At the r2SCAN+rVV10//rev-vdW-DF2 level, the reaction Mo(PF3)6* → Mo(PF3)5* + PF3* on Mo(110) precovered with 8.0 CO per nm² (1.75 nm² cell) (remark: the same calculation in rev-vdW-DF2 missed its lab check on clean surfaces' barriers) shows an ETS − EIS, with the adsorbed reactant as initial state of 1.70 eV and a TS energy vs. gas-phase reactant of 0.93 eV. According to RPBE//rev-vdW-DF2, the reaction Ru(CH3)Cp(CO)2* → Ru(cyclo[CCHCHCHCH])(CH3)(CO)2* + H* on Ru(0001) precovered with 10.1 H per nm² (periodic surface cell of 1.59 square nanometres) (remark: the search may have missed a lower arrangement of the layer) has an ETS − EIS, with the adsorbed reactant as initial state of 0.70 eV, a TS energy vs. gas-phase reactant of 0.65 eV and a difference in gas-referenced transition-state energy between the covered and clean surfaces (covered − clean) of 0.69 eV. According to rev-vdW-DF2, Rh(PF₃)* → Rh* + PF₃* on the Rh(100) surface (remark: this method missed its lab check; a ligand is bound by another atom than usual; the saddle is mainly another motion than the bond's breaking) has an ETS − EIS, with the adsorbed reactant as initial state of 0.02 eV. At the optB88-vdW//rev-vdW-DF2 level, *N₂O → *NO + *N on Ir(111) predosed with chlorine to 7.8 atoms nm⁻² (periodic surface cell of 1.03 square nanometres) (remark: the same calculation in rev-vdW-DF2 missed its lab check on clean surfaces' barriers; the search may have missed a lower arrangement of the layer; an earlier saddle may be higher) shows an ETS − EIS, with the adsorbed reactant as initial state of 0.97 eV and a TS energy vs. gas-phase reactant of 0.74 eV.